Simulation summary

CuSO4 (I-4) / r2SCAN (remark: doubtful: the cells may be in different spin or electronic states, so their differences needn't come from the stated change) / total magnetic moment per atom 0.17 μB per atom
EuAgGa3 (I4mm) / r2SCAN (remark: not the ground state) / total magnetic moment per atom 1.38 μB per atom